formula  space group  method  G_VRH [GPa]  E_VRH [GPa]  ν_VRH  longitudinal wave velocity of the polycrystalline aggregate [km/s]  transverse acoustic velocity vT in polycrystalline form [km/s]  elastic Debye temperature θD [K]
GaNi₃Ba₂  Pmm2  PET-OMat-S (machine-learned potential)  19.22  50.87  0.323  3.488  1.784  206.7